Computed values

GGA-PBEsol run on barium nickel copper arsenide Ba2NiCuAs2 in P-6m2 finished: calculated energy band gap = 0.00 eV
HSEsol run on Ti-V-W compound TiV4W in F-43m, (001) in-plane biaxial strain of +2%, no out-of-plane cell relaxation finished: calculated energy band gap = 0.00 eV
HSE06 run on ordered Mg0.5Hg0.5SnP2 in I-4, uniaxial strain ∥ [001]: +1.6% finished: calculated energy band gap = 1.28 eV
r2SCAN+D3(BJ) run on ordered TiMoS2.5Te1.5 in P3m1, uniaxial strain ∥ [1-100]: +2.25% finished: calculated energy band gap = 0.00 eV